First-principles data

Q: What does WC give for RbZnP (P63/mmc)?
A: The calculated direct band gap is 0.721 eV.

Task: estimate the HSE06 result for ZrNb2Si2C5 (P3m1).
Answer: calculated band gap Eg 0.00 eV

Q: What does r²SCAN+D3(BJ) give for In2Ga2S3Se (Cm)?
A: The formation energy is -0.75 eV per atom.

Q: What does r²SCAN0 give for SiGeO4 (Cc) (+1.6% biaxial strain in the (001) plane, other dimensions held)?
A: The calculated band gap Eg is 7.76 eV.